r²SCAN predicts that Fe3AlInSi3 [P-1, #2] (biaxially strained by +2% in the (001) plane) (remark: doubtful: two programs disagree under PBEsol) has a strain energy E_s of 10.40 meV atom⁻¹. PET-OMAD-S (machine-learned potential) gives Nb4MoSi3C8 [P3m1, #156] (+1.6% biaxial strain in (0001), no Poisson relaxation) a strain energy E_s of 8.239 meV atom⁻¹ and a mean biaxial stress (tension positive) of 6.428 GPa. GGA-PBEsol predicts that CdZn2O3 [P3m1, #156] (biaxially strained by +2.25% in the (10-10) plane) has a strain energy E_s of 6.105 meV atom⁻¹ and a mean biaxial stress (tension positive) of 3.612 GPa. MACE-MPA-0 (machine-learned potential) gives Ge2Si7C [Imm2, #44] (strained +4.5% in shear between [010] and [100]) a strain energy E_s of 3.341 meV atom⁻¹ and a tangential stress of 1.274 GPa. PET-OMat-S (machine-learned potential) gives Ni5Si [Cmmm] (+0.8% biaxial strain in the (001) plane) a strain energy E_s of 0.956 meV atom⁻¹ and a mean biaxial stress (tension positive) of 1.745 GPa. r²SCAN gives Sr2NiAuAl4 [Amm2, #38] (biaxially strained by -3% in the (001) plane) (remark: doubtful) a strain energy E_s of 19.93 meV atom⁻¹. PET-MAD-S 1.6 (machine-learned potential) predicts that LaZrN2 [R-3m, #166] (biaxially strained by +2.25% in the (0001) plane) has a strain energy E_s of 12.61 meV atom⁻¹ and a mean biaxial stress (tension positive) of 6.028 GPa. MS1 predicts that RuIrO4 [Pmn21, #31] (biaxially strained by +2.4% in the (001) plane) has a strain energy E_s of 12.52 meV atom⁻¹ and a mean biaxial stress (tension positive) of 8.258 GPa.